{"formula": "bare AlN(10-10)", "case": "N atom (in C6H18N3Ti; bonded to 2 C and Ti, and to Al of the surface; one of 2 alike) of the adsorbed product of the step Ti(NMe2)4 → Ti(NMe2)3* + NMe2*, coverage 1.08 per nm²", "xc": "PBEsol ΔSCF on r²SCAN+rVV10 geometries", "remark": "its lab check passed, but had no case like this; the product may have lower forms", "core-level N 1s binding energy (from the vacuum level of the adsorbate-free surface, calibrated to one measured line) [eV]": 403.63, "core-level N 1s binding-energy shift (relative to the substrate's own line) [eV]": 2.28}
{"formula": "wurtzite gallium nitride", "sg": "P63mc, no. 186", "case": "vacancy-In pair (Va_N–In_Ga), charge 0, spin 1/2, about Cs symmetry, nucleus: In with 3 N at 2.15 to 2.20 Å, part of the defect, 2.86 Å from the atom with the most spin", "xc": "hybrid DFT (HSE06)", "quadrupole coupling eQVzz/h of ¹¹⁵In [MHz]": -44.6, "field-gradient asymmetry η": 0.29, "net spin on the atom (in its Voronoi cell) [electrons]": 0.077, "net s spin on the atom (in its PAW sphere) [electrons]": 0.002, "net p spin on the atom (in its PAW sphere) [electrons]": 0.020, "net d spin on the atom (in its PAW sphere) [electrons]": 0.019}
{"formula": "amorphous indium-gallium oxide (2:1 In:Ga)", "case": "13 O atoms (those within 4 Å of the defect) at an O vacancy (charge 0; the missing O was bonded to 2 In and 1 Ga; nearest metals Ga at 1.6 Å, In at 2.0 Å, In at 2.6 Å, In at 3.1 Å and In at 3.4 Å)", "xc": "DFT (r2SCAN)", "remark": "not checked against measurements; a learned potential made the glass", "mean initial-state O 1s binding-energy shift (relative to the same atoms without the defect) [eV]": 0.06}
{"formula": "reaction of SiHF2-SiH3 with H2O2/HCl in water (Si-Si bond oxidation, silicon cluster model)", "case": "alternative pathway (not the lowest found), one-step oxidation, +3 explicit H2O, 1 M etchant preassociated", "xc": "PBE0-D3(BJ)/SMD//B3LYP-D4", "remark": "this method missed its lab check", "Gibbs energy barrier at 25 °C (largest rise from the reactants or any minimum reached first) [kJ/mol]": 71.6}
{"formula": "ordered Hf0.5Zr0.5O2", "sg": "Pc, no. 7", "case": "Si-Sc pair (Si_Hf–Sc_Hf), polar orthorhombic phase, Hf and Zr in alternate (001) planes, charge -1, C1 symmetry, local vibrational mode: the highest of 3, mainly a stretch of O-Si", "xc": "HSE06 at r²SCAN's lattice", "remark": "its lab check passed, but had no case like this; the structure may be metastable in r2SCAN", "harmonic wavenumber [cm-1]": 895}
{"formula": "ordered Ga0.75Al0.25P", "sg": "P-43m, no. 215", "case": "substitutional Be impurity at the Ga site (Be_Ga), ordered alloy, under the most favorable growth conditions for the defect, Δμ_Be = -0.23 eV and Δμ_Ga = -0.56 eV relative to the elemental phases", "xc": "r²SCAN with HSE06 band edges", "remark": "not checked against measurements", "formation energy with Fermi level at valence band top (charge -1) [eV]": 1.13, "formation energy with Fermi level in mid gap [eV]": -0.02}
{"formula": "(V_N + 2H) defect near the interface of Si3N4 on the polar surfaces of GaN", "case": "at a depth of 1.4 Å in GaN, measured from interface 1 between its Ga face (0001) and Si3N4", "xc": "hybrid DFT (HSE06)", "remark": "one site in one model; the passivant doesn't stay bonded at the defect; its depth differs with its charge; not checked against measurements", "binding energy (positive if bound) relative to 2 free H atoms (charge +3 before and after) [eV]": 7.35, "binding energy (positive if bound) relative to 2 free H atoms (charge +2 before and after) [eV]": 5.73, "binding energy (positive if bound) relative to 2 free H atoms (Fermi level at the VBM of GaN) [eV]": 7.35, "binding energy (positive if bound) relative to 2 free H atoms (Fermi level at mid-gap of GaN) [eV]": 5.03}
{"formula": "gaseous GaMe2(OAc)", "case": "name: (acetato)dimethylgallium", "xc": "binary-encounter-Bethe (BEB) theory on G0W0 levels//ωB97X-D3(BJ)", "remark": "not checked against measurements", "electron energy at the peak of the ionization cross section [eV]": 82}